Q: What does r2SCAN give for Ca₄RhCu [C2/c]?
A: The elastic modulus c11 is 61.5 GPa, the elastic modulus c12 is 13.4 GPa, the elastic modulus c13 is 19.2 GPa, the elastic modulus c22 is 56.8 GPa, the elastic modulus c23 is 19.1 GPa and the elastic modulus c33 is 63.0 GPa.